Calculated properties

- ordered Cd$_2$Ge$_{0.5}$Si$_{0.5}$O$_4$ (I$\bar{4}$, No. 82): MACE-MPA-0 (machine-learned potential) Hill shear modulus 15.53 GPa, Hill-averaged Young's modulus 43.92 GPa, C11 107.7 GPa, C12 77.52 GPa, C13 71.38 GPa, C33 110.7 GPa
- AlYLa$_2$O$_6$ (R$\bar{3}$, No. 148): SevenNet-0+D3(BJ) (machine-learned potential) Hill shear modulus 49.12 GPa, Hill-averaged Young's modulus 132.0 GPa, C11 248.8 GPa, C12 116.2 GPa, C13 81.36 GPa, C33 222.7 GPa
- Ge, at 8 GPa: GFN1-xTB (tight binding) Hill shear modulus 32.54 GPa, Hill-averaged Young's modulus 88.81 GPa, C11 140.5 GPa, C12 93.74 GPa, C44 40.59 GPa [observed: Ge (Fd-3m) at ambient pressure: shear modulus = 55 GPa (polycrystal, 298 K), Young's modulus = 141 GPa (single crystal), C44 = 66.66 GPa (single crystal, 298 K); Ge (cubic, Fd-3m) at ambient pressure: C11 = 128.9 GPa (single crystal), C12 = 48 GPa (single crystal, 298 K)]
- AlSbO3 (Pm-3m): PBE Hill shear modulus 113.7 GPa, Hill-averaged Young's modulus 284.3 GPa, C11 319.3 GPa, C12 124.8 GPa, C44 126.3 GPa
- In$_2$LaN$_3$ (P$\bar{3}$m1, No. 164): PBE Hill shear modulus 56.10 GPa, Hill-averaged Young's modulus 147.9 GPa, C11 226.4 GPa, C12 98.39 GPa, C13 82.01 GPa
- AlNiLa$_2$O$_6$ (P4/mmm, No. 123): MACE-MPA-0 (machine-learned potential) Hill shear modulus 101.8 GPa, Hill-averaged Young's modulus 257.5 GPa, C11 309.9 GPa, C12 121.5 GPa, C13 128.0 GPa, C33 270.4 GPa
- PtS$_2$ (P$\bar{3}$m1, No. 164): optB88-vdW (remark: doubtful: it relaxed to a cell whose proportions differ from the given one's by over 8%) Hill shear modulus 34.79 GPa, Hill-averaged Young's modulus 84.80 GPa, C11 194.9 GPa, C12 58.01 GPa, C13 27.00 GPa
- TaMo (Cmmm): SevenNet-l3i5 (machine-learned potential) Hill shear modulus 49.46 GPa, Hill-averaged Young's modulus 138.4 GPa, Poisson's ratio ν$_H$ in the Hill approximation 0.399, longitudinal sound velocity v$_l$ (polycrystalline) 4.665 km s⁻¹, polycrystalline shear wave velocity 1.913 km s⁻¹, Debye temperature (elastic) 250.6 K
- TlAlPAs (Pmm2): PET-OMat-S (machine-learned potential) Hill shear modulus 29.48 GPa, Hill-averaged Young's modulus 75.44 GPa, Poisson's ratio ν$_H$ in the Hill approximation 0.279, longitudinal sound velocity v$_l$ (polycrystalline) 4.206 km s⁻¹, polycrystalline shear wave velocity 2.327 km s⁻¹, Debye temperature (elastic) 261.5 K
- Ce$_2$S$_2$Te (P$\bar{3}$m1, No. 164): SevenNet-0 (machine-learned potential) Hill shear modulus 19.53 GPa, Hill-averaged Young's modulus 51.72 GPa, C11 75.75 GPa, C12 48.03 GPa, C13 33.32 GPa, C33 65.69 GPa
- PbCrSTe (R3m, No. 160): MACE-MPA-0 (machine-learned potential) (remark: not the ground state; doubtful: it relaxed to a cell whose proportions differ from the given one's by over 8%) Hill shear modulus 8.80 GPa, Hill-averaged Young's modulus 24.69 GPa, C11 67.44 GPa, C12 25.81 GPa, C13 35.56 GPa, C33 51.74 GPa
- ordered Ga$_{0.75}$Al$_{0.25}$As$_{0.5}$Sb$_{0.5}$ (Cm, No. 8): SevenNet-0 (machine-learned potential) Hill shear modulus 19.77 GPa, Hill-averaged Young's modulus 52.22 GPa, Poisson's ratio ν$_H$ in the Hill approximation 0.321, theoretical Vickers hardness (H$_v$, empirical model) 2.985 GPa, longitudinal sound velocity v$_l$ (polycrystalline) 3.917 km s⁻¹, polycrystalline shear wave velocity 2.012 km s⁻¹
- LiBiOS (P4/nmm, No. 129): vdW-DF-cx Hill shear modulus 40.99 GPa, Hill-averaged Young's modulus 103.3 GPa, C11 144.7 GPa, C12 62.78 GPa, C13 43.53 GPa
- PdAgLi$_2$ (Fm$\bar{3}$m, No. 225): PET-MAD-S 1.6 (machine-learned potential) Hill shear modulus 21.43 GPa, Hill-averaged Young's modulus 57.69 GPa, C11 73.75 GPa, C12 56.96 GPa, C44 39.34 GPa, Poisson's ratio ν$_H$ in the Hill approximation 0.346
- CoScLiH$_5$ (P4/nmm, No. 129): PET-OMat-S (machine-learned potential) Hill shear modulus 34.98 GPa, Hill-averaged Young's modulus 86.06 GPa, C11 112.1 GPa, C12 49.15 GPa, C13 22.42 GPa, C33 80.61 GPa
- FeCo$_3$ (Pm$\bar{3}$m, No. 221), on the lattice of Pt3Fe: EAM (force field) Hill shear modulus 32.46 GPa, Hill-averaged Young's modulus 85.48 GPa, C11 105.4 GPa, C12 63.86 GPa, C44 43.82 GPa, Poisson's ratio ν$_H$ in the Hill approximation 0.317
- L12-ordered Ni$_3$Au: MACE-MPA-0 (machine-learned potential) Hill shear modulus 75.77 GPa, Hill-averaged Young's modulus 198.4 GPa, C11 234.2 GPa, C12 142.8 GPa, C44 106.3 GPa, Poisson's ratio ν$_H$ in the Hill approximation 0.309
- ordered In$_{0.25}$Ga$_{0.75}$Sb (P3m1, No. 156): MACE-MPA-0 (machine-learned potential) Hill shear modulus 23.64 GPa, Hill-averaged Young's modulus 60.64 GPa, C11 78.69 GPa, C12 34.15 GPa, C13 24.74 GPa, C33 93.61 GPa
- ZrGeO4 (Pmn21): CHGNet 0.3.0 (machine-learned potential) Hill shear modulus 76.99 GPa, Hill-averaged Young's modulus 203.7 GPa, Poisson's ratio ν$_H$ in the Hill approximation 0.323, longitudinal sound velocity v$_l$ (polycrystalline) 7.323 km s⁻¹, polycrystalline shear wave velocity 3.747 km s⁻¹, Debye temperature (elastic) 553.6 K
- PtNi3Ge2Si2 (Pm): MACE-MPA-0 (machine-learned potential) Hill shear modulus 63.86 GPa, Hill-averaged Young's modulus 167.4 GPa, Poisson's ratio ν$_H$ in the Hill approximation 0.311, longitudinal sound velocity v$_l$ (polycrystalline) 5.175 km s⁻¹, polycrystalline shear wave velocity 2.712 km s⁻¹, Debye temperature (elastic) 377.6 K
- In4TeSeS2 (P3m1): PBE+D3(BJ) Hill shear modulus 14.16 GPa, Hill-averaged Young's modulus 36.32 GPa, C11 62.18 GPa, C12 22.74 GPa, C13 15.05 GPa, C33 34.30 GPa
- LiPt$_7$ (Fm$\bar{3}$m, No. 225), on the lattice of Pt7Cu: PET-OMat-S (machine-learned potential) Hill shear modulus 68.42 GPa, Hill-averaged Young's modulus 184.6 GPa, C11 267.7 GPa, C12 172.1 GPa, C44 87.04 GPa, Poisson's ratio ν$_H$ in the Hill approximation 0.349
- YSe (Fm$\bar{3}$m, No. 225), on the lattice of YS: PET-OMat-S (machine-learned potential) Hill shear modulus 29.12 GPa, Hill-averaged Young's modulus 81.38 GPa, C11 322.3 GPa, C12 36.94 GPa, C44 0.52 GPa
- Li$_2$ClF (P4/mmm, No. 123): PBE Hill shear modulus 26.51 GPa, Hill-averaged Young's modulus 65.50 GPa, C11 82.75 GPa, C12 10.53 GPa, C13 26.60 GPa